{"compound": "SrYPb6", "space_group": "Fm-3m", "system": "Ag substituting for Pb, 1 in 24", "method": "r2SCAN", "remark": "doubtful", "substitution energy [eV]": 0.4}
{"compound": "Pd3Co11", "space_group": "P3m1", "method": "PBEsol", "formation energy from the elements [eV atom⁻¹]": 0.1}
{"compound": "AuCu6Sn5", "space_group": "P-6m2", "method": "optB88-vdW", "electronic density of states near the Fermi level (within about 0.4 eV) [states/eV per atom]": 0.369}
{"compound": "ordered Rb0.5K2.5P", "space_group": "P3m1", "method": "HSE06", "formation energy from the elements [eV atom⁻¹]": -0.2}
{"compound": "ZnBa2NAs", "space_group": "P21/m", "method": "r2SCANh", "calculated bandgap [eV]": 1.5}
{"compound": "AlNiScN (100)", "space_group": "P4/nmm", "system": "d_slab = 6.6 Å", "method": "r2SCAN", "electron work function [eV]": 3.6}
{"compound": "hafnium dodecaboride (HfB12)", "space_group": "Fm-3m", "system": "(001) facet, d_slab = 7.3 Å", "method": "LDA", "electron work function [eV]": 5.6}
{"compound": "K2YSbTe4", "space_group": "P2/m", "system": "neutral Sb-on-Y antisite, 32-atom cell, from the pure elements", "method": "r2SCAN+rVV10", "energy of formation [eV]": 4.2}
{"compound": "InCu4Mn (10-10)", "space_group": "P63mc", "system": "d_slab = 4.2 Å", "method": "PBEsol", "magnetic moment [μ_B/atom]": 0.7}
{"compound": "NiRh4Ca2B4", "space_group": "Fmmm", "method": "LDA", "remark": "doubtful: the average over energy may be far from the value at the Fermi level itself, and can even change the other way", "electronic density of states near the Fermi level (within about 0.4 eV) [states/eV per atom]": 0.197}
{"compound": "MgGa3", "space_group": "I4/mmm", "system": "Li substituting for Ga (site 1 of 2), 3.7% Li", "method": "PBEsol", "electronic density of states near the Fermi level (within about 0.4 eV) [states/eV per atom]": 0.366}
{"compound": "In2Zn2Mg2Sr", "space_group": "R-3m", "method": "LDA", "electronic density of states near the Fermi level (within about 0.4 eV) [states/eV per atom]": 0.321}